First-principles data

According to HSE, CaGe(SO4)3 in R3c has a calculated lowest direct bandgap of 4.70 eV and a calculated band gap with SOC of 4.70 eV.
According to HSE, PbNa₂At₄ in Cmmm has a calculated lowest direct bandgap of 3.10 eV, a calculated band gap with SOC of 2.01 eV and a calculated smallest same-k valence-to-conduction gap with SOC of 2.05 eV.
At the r²SCAN level, IrCuLa₂O₆ in C2/m shows a calculated lowest direct bandgap of 0.31 eV.
According to HSE, (NH₄)₂Mg₃(SO₄)₃(OH)₂·2H₂O in Cmc2₁ has a calculated lowest direct bandgap of 7.23 eV and a calculated band gap with SOC of 7.23 eV.
At the HSE level, TiLa₂BaN₄ in Cmcm shows a calculated lowest direct bandgap of 2.06 eV and a calculated band gap with SOC of 1.95 eV.
At the HSE level, PaLi₂Cl₆ in P4₂/mnm shows a calculated lowest direct bandgap of 3.45 eV.
According to r²SCAN, Ra₂UO₁₀P₂ in C2/m has a calculated lowest direct bandgap of 2.49 eV and a calculated band gap with SOC of 2.34 eV.
According to HSE, ThCuNaS₃ in Cmcm has a calculated lowest direct bandgap of 2.90 eV, a calculated band gap with SOC of 2.82 eV and a calculated smallest same-k valence-to-conduction gap with SOC of 2.89 eV.